Simulation summary

formula; method; result
Pm-3m TbHg(100) on R-3m AgScO2(01-12); r²SCAN+rVV10; "shortest nearest-neighbor distance across the interface 2.13 angstrom; interfacial dipole -0.395 eV"
film of orthorhombic CuSe2(010) on hexagonal ZnO(11-20); r²SCAN+rVV10; "shortest nearest-neighbor distance across the interface 2.56 angstrom; interfacial dipole -0.472 eV"
film of orthorhombic NiB(010) on cubic BaS(100); r²SCAN+rVV10; "shortest nearest-neighbor distance across the interface 2.88 angstrom; interfacial dipole 2.12 eV"
film of hexagonal Ti(0001) on tetragonal BPO4(100); r²SCAN+rVV10; "shortest nearest-neighbor distance across the interface 2.08 angstrom; interfacial dipole -0.787 eV"
film of cubic RuAl(110) on rhombohedral Ca2AsI(10-14); r²SCAN+rVV10; "shortest nearest-neighbor distance across the interface 2.55 angstrom; interfacial dipole 1.81 eV"
R-3c LaAlO3(01-12) on I41/amd TiO2(112); r²SCAN+rVV10; shortest nearest-neighbor distance across the interface 1.81 angstrom
Pm-3m FeNi3(110) on Pmc21 ScAlN2(110) [wurtzite (10-10)]; r²SCAN+rVV10; "shortest nearest-neighbor distance across the interface 1.91 angstrom; interfacial dipole 1.35 eV"
film of monoclinic NbSe3(10-1) on tetragonal HfO2(100); r²SCAN+rVV10; "shortest nearest-neighbor distance across the interface 2.60 angstrom; interfacial dipole 0.250 eV"
Fm-3m TiN(100) on P63/mmc CaIn2P2(10-10), fit 2; r²SCAN+rVV10; "shortest nearest-neighbor distance across the interface 2.48 angstrom; interfacial dipole -0.677 eV"
film of tetragonal SrGa4(103) on orthorhombic AlInN2(110) [wurtzite (10-10)]; r²SCAN+rVV10; "shortest nearest-neighbor distance across the interface 1.97 angstrom; interfacial dipole 0.150 eV"
film of hexagonal Ti(10-11) on tetragonal FePd(101); r²SCAN+rVV10; shortest nearest-neighbor distance across the interface 2.38 angstrom
Fd-3m ZrMo2(100) on P-43m Cu3VSe4(100); r²SCAN+rVV10; "shortest nearest-neighbor distance across the interface 2.54 angstrom; interfacial dipole -1.34 eV"
film of cubic SmRh(100) on rhombohedral KBrO3(11-20); r²SCAN+rVV10; "shortest nearest-neighbor distance across the interface 2.09 angstrom; interfacial dipole 0.796 eV"
film of hexagonal NbN(10-10) on tetragonal CuPN2(101), fit 2; r²SCAN+rVV10; "shortest nearest-neighbor distance across the interface 1.85 angstrom; interfacial dipole 0.322 eV"
film of cubic TiN(100) on cubic Ag2O(100); r²SCAN+rVV10; shortest nearest-neighbor distance across the interface 1.73 angstrom
film of cubic ZnAl2O4(100) on rhombohedral Cs2O(10-14); r²SCAN+rVV10; shortest nearest-neighbor distance across the interface 1.70 angstrom
film of rhombohedral Ga2O3(10-11) on hexagonal BeO(10-10); r²SCAN+rVV10; shortest nearest-neighbor distance across the interface 1.62 angstrom
I4/mmm Pt2Si(112) on R-3c AlF3(10-14), fit 3; r²SCAN+rVV10; "shortest nearest-neighbor distance across the interface 1.80 angstrom; interfacial dipole -2.04 eV"
film of cubic NbN(100) on cubic K2Te(111); r²SCAN+rVV10; "shortest nearest-neighbor distance across the interface 2.80 angstrom; interfacial dipole 1.31 eV"
film of cubic MgAg(100) on tetragonal NiSi3P4(100); r²SCAN+rVV10; "shortest nearest-neighbor distance across the interface 2.45 angstrom; interfacial dipole -1.51 eV"
Imm2 Cu2GeTe3(101) on P-6m2 InSe(0001); r²SCAN+rVV10; "shortest nearest-neighbor distance across the interface 2.43 angstrom; interfacial dipole 0.145 eV"
film of cubic CoSi2(110) on monoclinic Ba2TiO4(10-1); r²SCAN+rVV10; "shortest nearest-neighbor distance across the interface 1.70 angstrom; interfacial dipole 2.64 eV"
film of hexagonal NiSb(10-10) on orthorhombic ZnGeN2(010); r²SCAN+rVV10; "shortest nearest-neighbor distance across the interface 2.11 angstrom; interfacial dipole -0.371 eV"
Im-3m Ta(100) on I4/mmm OsAl2(001), fit 2; r²SCAN+rVV10; "shortest nearest-neighbor distance across the interface 2.86 angstrom; interfacial dipole 0.895 eV"
film of cubic Ni(111) on cubic Li2O(111); r²SCAN+rVV10; "shortest nearest-neighbor distance across the interface 2.57 angstrom; interfacial dipole 1.95 eV"
film of orthorhombic LaRh(001) on cubic SrO(100), fit 2; r²SCAN+rVV10; "shortest nearest-neighbor distance across the interface 2.27 angstrom; interfacial dipole 2.08 eV"
film of rhombohedral InSe(0001) on cubic C(110); r²SCAN+rVV10; shortest nearest-neighbor distance across the interface 3.16 angstrom
Pnma Ni2Si(100) on C2/c SrSiO3(100), fit 2; r²SCAN+rVV10; "shortest nearest-neighbor distance across the interface 1.91 angstrom; interfacial dipole 1.88 eV"
film of cubic VN(100) on rhombohedral Sb2TeSe2(0001); r²SCAN+rVV10; "shortest nearest-neighbor distance across the interface 3.02 angstrom; interfacial dipole -0.434 eV"
P63/mmc Re(0001) on P-3m1 Nd2O2Se(0001); r²SCAN+rVV10; "shortest nearest-neighbor distance across the interface 1.97 angstrom; interfacial dipole 2.09 eV"
film of hexagonal ScAl3C3(0001) on cubic C(111); r²SCAN+rVV10; shortest nearest-neighbor distance across the interface 2.22 angstrom
film of cubic ThN(100) on tetragonal InGaAs2(001) [zincblende (100)]; r²SCAN+rVV10; "shortest nearest-neighbor distance across the interface 2.28 angstrom; interfacial dipole -2.06 eV"